DFT results

Q: What does DFT (PBE) give for SrNi$_2$Al$_9$ (No. 191)?
A: The maximum spin magnetic moment on a single atom is 0.000 μB.

Q: What does DFT (PBEsol) give for Zn4SSeTe2 (Cm)?
A: The computed direct band gap is 0.387 eV.

Task: estimate the MACE-MPA-0 (machine-learned potential) result for PbCdSn2S4 (C2/m).
Answer: lowest Γ-point phonon frequency excluding acoustic modes (imaginary reported as negative) -55.85 cm⁻¹

Task: estimate the AM05 result for MgCuO2 (P-6m2).
Answer: lowest Γ-point phonon frequency excluding acoustic modes (imaginary reported as negative) 219.6 cm⁻¹